Simulation summary

* InGaZnO4 with an amorphous structure, O atom (neighbours Ga at 1.86 Å (which has 4 O), Zn at 2.03 Å (5 O), Zn at 2.05 Å (4 O), In at 2.21 Å (5 O); 2.35 Å from the defect) at interstitial H (charge -1; as H on metal; nearest metals Zn at 1.7 Å, In at 1.8 Å, Zn at 2.8 Å, In at 2.8 Å and Ga at 2.9 Å): LAK ΔSCF on r2SCAN geometries (remark: not checked against measurements; a learned potential made the glass; usually not the lowest form at this charge; without the cell's charged background, about 0.2 eV higher per unit of positive charge) O 1s XPS binding energy shift vs. the mean over O atoms in the defect-free film 0.17 eV